DFT results

PBEsol on rescaled r²SCAN geometries gives an excess nitrogen atom in a-Ti37Al27C36 (in one cell, at the most stable site, with nearby atoms Al 1.95, Ti 2.04, Ti 2.07, Ti 2.16, Ti 2.23, Ti 2.50 Å away, without zero-point energy) (remark: not checked against measurements; the glass itself settled at a site, which makes this unsure; a learned potential made the glass) an incorporation energy per atom at the most stable site (N2 gas reference) of -2.55 eV.
ωB97X-D3(BJ) predicts that the homogeneous gas-phase silylation step RhCl3 + SiH4 → Rh(SiH3)Cl2 + HCl has a new Rh–Si bond length in the first product of 2.35 angstrom, a Mayer bond order of the first product's new rhodium–silicon bond of 0.92, a Hirshfeld partial charge on the Rh atom of the first product of 0.36 e, a H-Cl bond length in the second product (bond formed by the reaction) of 1.28 angstrom and a Mayer bond order of the second product's new hydrogen–chlorine bond of 0.99.
rev-vdW-DF2 gives an ordered monolayer of the phosphonic acid C6H7O3P (R-PO(OH)2 → RPO3* + H2, R = phenyl) on uncoated TiN(100) substrate (remark: this kind of calculation missed its lab check) an optimal packing density among 3.2, 3.74 and 4.48 (lowest energy per molecule) of 3.20 molecules/nm².
scalar-relativistic Hartree-Fock gives a free pair of neutral lithium and molybdenum atoms (lowest-energy state found, with respect to the isolated atoms) (remark: not checked against measurements) an E_int at R = 1.4 Å of 8.199 eV, an E_int at R = 1.5 Å of 6.078 eV, an E_int at R = 1.6 Å of 4.573 eV, an E_int at R = 1.8 Å of 2.628 eV, an E_int at R = 2 Å of 1.468 eV and an E_int at R = 2.2 Å of 0.752 eV.
r2SCAN meta-GGA predicts that the C11b MoSi2(110) / about 5 Å of melt-quenched TiN / C11b MoSi2(110) junction (the lowest in energy of 3 small samples, listed from the bottom up, close-packed rows parallel) (remark: a learned potential made the glass; the film has reacted with the leads) has a net Bader charge per unit area of the lower MoSi2 of -1.5 e/nm², a σ_Bader(TiN) of 0.1 e/nm² and a net Bader charge per area of the upper MoSi2 of 1.4 e/nm².
r2SCAN meta-GGA predicts that ordinary Zn–O bond in the vicinity of the interface of amorphous Al2O3 on amorphous In3GaZn2O8 (0.6 Å into the amorphous In3GaZn2O8 from interface 2, total charge 0, reaction: Zn-O + H2 → Zn-H + H-O) (remark: one path at one site in one model; may include a change elsewhere in the stack; the reactants have a lower arrangement; not checked against measurements) has an ETS − EIS of 0.14 eV and an energy difference between final and initial states, E_f − Ei of -0.89 eV.
rev-vdW-DF2 predicts that CH3 adlayer/MoSi2(10-11) (hexagonal phase, Si-terminated) (periodic surface cell of 1.07 square nanometres) (remark: the surface itself rearranges; at best metastable in rev-vdW-DF2; may be far too high, as forms that rebuild the surface were set aside) has a work function for an areal density of 13.1 adsorbates per nm² of 3.65 eV and a layer-averaged Bader charge of the adsorbates at a surface density of 13.1 nm⁻² of -0.68 e.
transition-state theory on HSE06-D3(BJ)//r²SCAN+rVV10 predicts that the reaction Mo(PhEt)2 → Mo(PhEt)* + PhEt (Mo(PhEt)2 = bis(ethylbenzene)molybdenum) at a full inhibitor layer of acetic acid (bound by AcOH + NH2* → C2H3O2* + NH3; 4.3 per nm²), less one molecule per cell, on amorphous Si3N4 with 4.3 NH2 and 4.3 NH per nm² (1.16 nm² cell, gas at 10 Pa) (remark: not checked against measurements; from a constrained structure, not a true saddle; its edge-sharing tetrahedra may be unusually reactive; one patch of a glass that a learned potential made; other bonds change too; the slab has a lower form; the true top may be higher; with estimated vibrations) has a log10 of the net turnover frequency in s⁻¹ at 150 °C, neglecting competing reactions of -16.9, a log10 of the net turnover frequency in s⁻¹ at 250 °C, neglecting competing reactions of -14.4 and a log10 of the net turnover frequency in s⁻¹ at 350 °C, neglecting competing reactions of -12.6.
HSE06-D3//r²SCAN+rVV10 predicts that NH3 on the fluorinated (111) surface of bixbyite In2O3 carrying 3.4 bridging F atoms per nm² (associative (non-dissociative) adsorption at 0.56 nm⁻²) (remark: not checked against measurements) has an electronic adsorption energy ΔE_ads, exothermic negative of -1.32 eV.
B2GP-PLYP-D3(BJ)//ωB97X-D3(BJ) predicts that the gas-phase ion-pair formation e⁻ + Mo(NtBu)H2 → Mo(NtBu)H⁺ + H⁻ + e⁻ (remark: not checked against measurements; spin-contaminated) has a thermochemical threshold Eth(0 K) of 8.75 eV.
LAK predicts that Hf-site Al in an o-phase Hf0.5Zr0.5O2 capacitor with W(001) top and bottom electrodes (depth 3.1 Å in the orthorhombic Hf0.5Zr0.5O2 film, measured from the electrode's outer plane at interface 1, site with 6 O nearest neighbors, 7.5×10¹³ cm⁻²) (remark: one site in one model; far spins add noise; not checked against measurements) has a defect formation energy with EF at the electrode's Fermi level, referenced to bulk fcc Al and hcp Hf of 2.08 eV.
transition-state theory on r²SCAN+rVV10 gives the reaction HfCp(OMe)3 → C8H13HfO3* + H* (by C-H scission; HfCp(OMe)3 = (cyclopentadienyl)trimethoxohafnium) at a full inhibitor layer of (dimethylamino)trimethylsilane (bound by SiMe3(NMe2) → SiC5H14N* + ½ H2; 2.0 per nm²), less one molecule per cell, on clean W(110) surface (10 Pa gas pressure, 1.48 nm² cell) (remark: not checked against measurements; other bonds change too; with estimated vibrations) a common logarithm of the rate coefficient for the reverse process (per second) at 250 °C of -9.4.
RPBE on r²SCAN+rVV10 geometries predicts that Cr (single atom) / free-standing pristine 1L 1T-HfS2 (remark: the same calculation in r2SCAN+rVV10 missed its lab check) has a binding energy at the most stable site, relative to the free atom (positive = bound) of 2.07 eV.
r²SCAN ΔSCF on r²SCAN+rVV10 geometries gives a V atom (in Cl2OV; bonded to O and 2 Cl, and to O of the surface) of the adsorbed product of the step O-H* + VOCl3 → O-VOCl2* + HCl on α-cristobalite SiO2(101) surface with 4.9 single silanol groups per nm² (at a coverage of 0.61/nm²) (remark: not checked against measurements; the product may have lower forms; less sure, as electrons probably drifted into a level that the hole pulls down; less sure for a transition metal in a compound) a V 2p3/2 core-level shift relative to V bonded to O and 3 Cl in gas-phase VOCl3 of -0.65 eV and a final-state (screening) part of the V 2p3/2 shift (relative to V bonded to O and 3 Cl in gaseous VOCl3) of -0.83 eV.
LAK on r²SCAN geometries predicts that a Zn atom (bonded to 4 O; 3.75 Å from the defect) at an O vacancy holding one H (charge +1; as H on metal; the missing O was bonded to 3 Ga; nearest metals Ga at 1.8 Å, Ga at 2.0 Å, Ga at 2.3 Å, Ga at 3.3 Å and Zn at 3.4 Å) in amorphous Ga-Zn oxide (Ga:Zn = 2:1) (remark: such values missed their lab check; a learned potential made the glass) has a ⁶⁷Zn quadrupole coupling constant (C_Q) of -9.9 MHz.
r²SCAN-D4//ωB97X-D3(BJ) predicts that the gas-phase dissociative electron attachment e⁻ + Al(OEt) → Al + OEt⁻ (remark: not checked against measurements) has a thermochemical threshold Eth(0 K) of 3.28 eV.